Calculations on vacancy-mediated Ag diffusion in MoP [P-6m2] (substituting for Mo, as a complex with a vacant Mo site) with r²SCAN (remark: a structure wasn't relaxed in its final electronic state) yield a Bader charge of Ag (at the transition state) of 0.24 e, a magnetic moment of Ag (at the transition state) of 0 μB, a relaxation volume (at the transition state) of 10.7 Å³, a shortest Ag-P distance (at the transition state) of 2.54 Å and a shortest Ag-Mo distance (at the transition state) of 3.19 Å.
With r²SCAN, we obtain for vacancy-mediated Ag diffusion in TaN [P-62m] (substituting for Ta, as a complex with a vacant Ta site) a Bader charge of Ag (at the transition state) of 0.01 e, a magnetic moment of Ag (at the transition state) of 0 μB, a relaxation volume (at the transition state) of 0.4 Å³, a shortest Ag-N distance (at the transition state) of 2.15 Å and a shortest Ag-Ta distance (at the transition state) of 2.65 Å.
Calculations on vacancy-mediated Ag diffusion in Os [P63/mmc] (substituting for Os, as a complex with a vacant Os site) with r²SCAN yield a Bader charge of Ag (in the lowest state) of 0.00 e, a magnetic moment of Ag (in the lowest state) of 0 μB, a relaxation volume (in the lowest state) of -1.9 Å³ and a shortest Ag-Os distance (in the lowest state) of 2.68 Å.
With r²SCAN, we obtain for Ag on Si's site in RhSi [Pnma] a Bader charge of Ag of -0.06 e, a magnetic moment of Ag of 0 μB, a relaxation volume of 6.9 Å³, a shortest Ag-Rh distance of 2.59 Å and a shortest Ag-Si distance of 2.62 Å.
With r²SCAN, we obtain for an added Ag atom in a-SiCN:H (H content 39 at.%) (defect charge +2, energetically preferred site of each cell, arithmetic mean over cells) (remark: the glass is a bond-switching model; charge or spin leaves the guest in some cells) a Bader charge of Ag of 0.58 e and a net spin moment of 1 μB.
With r²SCAN, we obtain for silver interstitial in amorphous HfO2 (defect charge -1, energetically preferred site of each cell, arithmetic mean over cells) (remark: a learned potential made the glass; an electronic state is unsure) a Bader charge of Ag of -0.35 e and a net spin moment of 0.0 μB.
Calculations on an Ag dopant on a Ti site in Ti3SiC2 [P63/mmc] (lowest-energy inequivalent site) with r²SCAN yield a Bader charge of Ag of 0.06 e, a magnetic moment of Ag of 0 μB, a relaxation volume of 4.0 Å³, a shortest Ag-C distance of 2.40 Å, a shortest Ag-Si distance of 2.63 Å and a shortest Ag-Ti distance of 3.08 Å.